DFT results

Calculations on Ni1 Si1 V1 (space group P21/m, monoclinic) with r2SCAN yield a net magnetic moment of 0.00 μB/atom.
With r2SCAN, we obtain for Cu5 O8 Zn1 (space group F-43m, cubic) a net magnetic moment of 0.00 μB/atom.
Calculations on Cl6 K1 Na1 Pu1 (space group P-31c, trigonal) with r2SCAN+rVV10 yield a net magnetic moment of 0.44 μB/atom.
Calculations on Li8 O6 Ta1 (space group P-1, triclinic) with r2SCAN yield a net magnetic moment of 0.00 μB/atom.
With r2SCAN, we obtain for Fe2Rh (space group P-3m1) a net magnetic moment of 2.34 μB/atom.
With r2SCAN+U, we obtain for Hf1 O6 Ta1 V1 (space group P42nm, tetragonal) a net magnetic moment of 0.00 μB/atom.
Calculations on Al9 Mn2 (space group P21/c, monoclinic) with r2SCAN yield a net magnetic moment of 0.00 μB/atom.
Calculations on Zr5Fe4Ru (space group P4/mmm) with r2SCAN yield a net magnetic moment of 0.00 μB/atom.
With r2SCAN+rVV10, we obtain for Na2UPuSe4 (space group P2/m) a net magnetic moment of 1.00 μB/atom.
Calculations on Cr3 Ni1 Rh12 (space group P4/mmm, tetragonal) with r2SCAN yield a net magnetic moment of 0.00 μB/atom.
With r2SCAN, we obtain for Co2 Cr1 Ni5 (space group Pbam, orthorhombic) a net magnetic moment of 0.44 μB/atom.
With r2SCAN+U, we obtain for Co3 O8 Zn2 (space group P63mc, hexagonal) a net magnetic moment of 0.00 μB/atom.
Calculations on Ni3 Pt7 (space group C2/m, monoclinic) with r2SCAN yield a net magnetic moment of 0.49 μB/atom.
With r2SCAN+U+rVV10, we obtain for Cl4 Cr1 Cs2 F2 (space group C2/m, monoclinic) a net magnetic moment of 0.22 μB/atom.
Calculations on In1 Li1 Pa1 Se3 (space group P21/m, monoclinic) with r2SCAN+rVV10 yield a net magnetic moment of 0.00 μB/atom.
With r2SCAN+U, we obtain for F8 In2 Mo1 Na1 (space group C2/m, monoclinic) a net magnetic moment of 0.25 μB/atom.
With r2SCAN, we obtain for Ba4 In3 Pd1 (space group Pmm2, orthorhombic) a net magnetic moment of 0.09 μB/atom.
Calculations on Ce1 K2 Np2 S6 (space group C2/m, monoclinic) with r2SCAN+rVV10 yield a net magnetic moment of 0.73 μB/atom.
With r2SCAN+U, we obtain for Ca2 Hf1 O6 W1 (space group P21/c, monoclinic) a net magnetic moment of 0.00 μB/atom.
With r2SCAN+U+rVV10, we obtain for Cl8 Cr1 Rb5 (space group Cmmm, orthorhombic) a net magnetic moment of 0.21 μB/atom.
Calculations on Li3 Mn1 O6 Sb1 (space group C2, monoclinic) with r2SCAN+U yield a net magnetic moment of 0.00 μB/atom.
With r2SCAN, we obtain for Ag2 Ir1 O6 Sr2 (space group C2/m, monoclinic) a net magnetic moment of 0.00 μB/atom.
With r2SCAN, we obtain for Au2 Co2 Zr7 (space group Imm2, orthorhombic) a net magnetic moment of 0.00 μB/atom.
Calculations on FeIr4Al3 (space group P4/mmm) with r2SCAN yield a net magnetic moment of 0.57 μB/atom.
Calculations on Ce1 Cr1 O6 Sr2 (space group P21/c, monoclinic) with r2SCAN+U yield a net magnetic moment of 0.20 μB/atom.
Calculations on K2LiVCl6 (space group Fm-3m) with r2SCAN+U yield a net magnetic moment of 0.00 μB/atom.
With r2SCAN, we obtain for Fe2 Hf3 Ir1 (space group P4/mmm, tetragonal) a net magnetic moment of 0.18 μB/atom.
Calculations on Ce1 O4 Sr1 V1 (space group I4mm, tetragonal) with r2SCAN+U yield a net magnetic moment of 0.00 μB/atom.
With r2SCAN, we obtain for Mn2 Ni3 Pd3 (space group Pmmm, orthorhombic) a net magnetic moment of 1.36 μB/atom.
Calculations on Cu1 Ni1 (space group P-6m2, hexagonal) with r2SCAN yield a net magnetic moment of 0.00 μB/atom.
With r2SCAN+U, we obtain for Ag1 Cl6 Pu1 (space group R-3, rhombohedral) a net magnetic moment of 0.00 μB/atom.
Calculations on Co3 Cr8 Ni1 S16 (space group R3m, rhombohedral) with r2SCAN yield a net magnetic moment of 0.00 μB/atom.